Formula & Symmetry & Functional & Bulk modulus K [GPa] \\
\hline
Ni5Ge2B & I4/mcm & DFT (PBE) & 170 \\